Calculations on Mg diffusion along the Σ3(111)[1-10] symmetric tilt GB in fcc Al with DFT (PBEsol) (remark: the same calculation in r2SCAN missed its lab check) yield an E_segr vs the solute in its ground-state site in bulk Al (<0 = bound) of -0.03 eV.